First-principles data

* L12 TiAl3 [Pm-3m], -3% uniaxial strain along [110], other dimensions held: DFT-LDA theoretical Eg 0.00 eV; vs measured: unstrained TiAl3 (phase not stated): band gap 0 eV (metallic, no gap)
* Ta3VRh2 [Fmm2]: HISS atomic volume 16.2 Å³ per atom
* Mn2AlZn intermetallic [P4/mmm, no. 123]: DFT (PBEsol) cell parameter a 4.150 Å, unit-cell parameter c 2.909 Å, mass density 6.703 g cm⁻³, mean nearest-neighbour distance 2.534 Å
* CrNi3 [I4/mmm]: r2SCAN meta-GGA theoretical Eg 0.00 eV
* BeZn5Te6 (beryllium zinc telluride) [P3m1, no. 156]: LAK (remark: doubtful: it includes the strain energy of another functional's geometry) enthalpy of formation -0.53 eV per atom
* Ag2CoGeSe4 [Pmn2_1, no. 31]: MGGAC (remark: not the ground state) magnetic moment per atom 0.37 μB per atom
* CsKPdSe2 [Imm2]: DFT (PBEsol) bulk modulus B0 29 GPa
* RbMgLiTe2 (rubidium magnesium lithium telluride) [I-4m2, no. 119]: WC electron effective mass m* 0.20 m_e
* ordered Mg0.25Hg0.5Zn0.25O [Pmm2, no. 25]: HSE06+D3(BJ) (remark: doubtful: it includes the strain energy of another functional's geometry) enthalpy of formation -1.01 eV per atom
* Cs2Mg2KTlTe4 [Cm, no. 8], +3% shear strain between [100] and [010]: PBEsol+D3(BJ) theoretical minimum direct band gap 1.758 eV
* Mn2Au4Pd3 intermetallic [C2/m, no. 12]: PET-OMat-S (machine-learned potential) (remark: not the ground state) shear modulus (VRH average) 40.25 GPa, E_Hill 109.3 GPa, Voigt-Reuss-Hill Poisson ratio ν_VRH 0.358, longitudinal wave velocity of the polycrystalline aggregate 3.638 km/s, vt (polycrystal) 1.710 km/s, ΘD (elastic) 225.9 K
* Ga6AlN2As5 [Cm, no. 8]: TPSS theoretical minimum direct band gap 0.210 eV
* WPt3 intermetallic [P4/mmm, no. 123], on the lattice of WNi3: DFT-LDA N(E) within ~0.2 eV of EF 0.546 states/eV per atom, average band velocity magnitude at EF 6.500 10⁵ m/s
* Nb6AlGaC2 [Amm2], +3% biaxial strain in the (010) plane: BEEF-vdW (remark: doubtful: the average over energy may be far from the value at the Fermi level itself, and can even change the other way) N(E) within ~0.2 eV of EF 0.451 states/eV per atom
* Li7Ag2 intermetallic [P-31m, no. 162]: BEEF-vdW N(E) within ~0.2 eV of EF 0.367 states/eV per atom
* WHfS2Te2 [P-3m1, no. 164], -1.5% biaxial strain in the (0001) plane, other dimensions held: rev-vdW-DF2 N(E) within ~0.4 eV of EF 0.410 states/eV per atom, average in-plane stress (tensile positive) -2.388 GPa
* CsY2H7 [Cmmm]: r2SCAN meta-GGA atomic volume 16.9 Å³ per atom
* Rb2PdNiH6 (rubidium palladium nickel hydride) [P-3m1, no. 164]: DFT (PBEsol) (remark: without LO-TO splitting) highest-frequency Γ mode without LO–TO splitting 1515 cm⁻¹
* MnAl6Ge2 (manganese aluminum germanide) [P-62m, no. 189], on the lattice of MnAl6Si2: r2SCAN meta-GGA N(E) within ~0.2 eV of EF 0.269 states/eV per atom, shear modulus (VRH average) 61.17 GPa, E_Hill 155.9 GPa, c11 208.7 GPa, c12 84.89 GPa, c13 76.55 GPa
* ZrAgGe2 (zirconium silver germanide) [P4/nmm, no. 129]: PET-MAD-S 1.6 (machine-learned potential) bulk modulus B0 115 GPa
* NaCu3Se2 (sodium copper selenide) [R-3m, no. 166]: PET-OMat-S (machine-learned potential) atomic volume 18.3 Å³ per atom
* BTe3O3F15 [P63/m], -3% biaxial strain in the (0001) plane: TPSSh theoretical Eg 5.82 eV
* Zr2CoNiBi2 intermetallic [P-4m2, no. 115]: r²SCAN+rVV10 N(E) within ~0.2 eV of EF 0.454 states/eV per atom
* PdCu3Au [Cm], at 12 GPa: PET-OMat-S (machine-learned potential) atomic volume 12.9 Å³ per atom
* VCo6Ge (vanadium cobalt germanide) [P4/mmm, no. 123], -1.5% biaxial strain in the (001) plane, other dimensions held: TASK (remark: doubtful) magnetic moment per atom 0.82 μB per atom
* HfZr3Pb2As2 [P-3m1], P-3m1 order with 17% unlike pairs: DFT (PBEsol) enthalpy of formation -0.68 eV per atom
* Ba2TiSnO6 [P4/mmm], P4/mmm order with 33% unlike pairs: DFT (PBEsol) energy difference ΔE with respect to the Fm-3m ordered configuration 11.84 meV atom⁻¹
* Ni2SiSe4 [Fd-3m, no. 227]: DFT (PBEsol) Voigt-Reuss-Hill Poisson ratio ν_VRH 0.394
* GaGe (gallium germanide) [F-43m, no. 216], on the lattice of SnGe: PET-OMat-S (machine-learned potential) c11 19.03 GPa, c12 13.92 GPa, c44 -0.54 GPa
* Y2NBi [P4/nmm]: vdW-DF-C09 N(E) within ~0.2 eV of EF 0.115 states/eV per atom
* ordered Hg0.25Cd0.75S [R3m, no. 160]: DFT (PBEsol) enthalpy of formation -0.51 eV per atom
* MoCu3 intermetallic [Pmmm, no. 47]: optB88-vdW (remark: doubtful: it includes the strain energy of another functional's geometry) energy relative to the Pmmn phase -114.8 meV atom⁻¹